DFT results

HSE06-D3(BJ)//r2SCAN+rVV10 predicts that the reaction O-H* + Hf(NMe2)4 → O-Hf(NMe2)3* + HNMe2 (Hf(NMe2)4 = tetrakis(dimethylamido)hafnium) at a full inhibitor layer of benzotriazole (bound by benzotriazole + OH* → C6H4N3* + H2O; 4.2 per nm²) on a-HfO2 slab with 6.7 surface OH per nm² (lateral cell area: 1.19 nm²) (remark: not checked against measurements; a higher saddle may lie on the way; a surface atom is drawn up, over an unknown barrier; an unconfirmed saddle; one patch of a glass that a learned potential made) has a transition-state energy (relative to the separated reactants) of 2.67 eV, an activation barrier (from the adsorbed state) of 3.52 eV and a shift of the transition-state energy by the inhibitor (inhibited less uninhibited surface, each at its best site) of 4.73 eV.